First-principles data

r²SCAN on r²SCAN+rVV10 geometries gives one CH4 molecule in a-SiC:H (42 at.% H, Si₄₀C₄₄H₆₀) (at the bottleneck in one periodic cell, closest contact 1.77 Å between H of the gas and H of the glass, opening centred 1.52 Å from the nearest atom of the undisturbed structure) (remark: not checked against measurements; the glass is a bond-switching model; a lower path may be missing) a barrier to permeation (highest point of the easiest path through the glass, relative to the free gas) of 1.71 eV and a barrier to diffusion (highest point of the easiest path through the glass, relative to the lowest site) of 1.56 eV.

rev-vdW-DF2 on r²SCAN+rVV10 geometries gives one HCl molecule in amorphous-phase Si₄O₅N₂ (one amorphous cell, at its Si6N1O5 ring bottleneck, nearest atom 1.93 Å from the center in the gas-free matrix, minimum penetrant–matrix distance H–O 2.25 Å) (remark: not checked against measurements; a learned potential made the glass; for the intact gas, which may also react with the glass) a barrier to permeation (highest point of the easiest path through the glass, relative to the free gas) of 2.27 eV and a barrier to diffusion (highest point of the easiest path through the glass, relative to the lowest site) of 2.71 eV.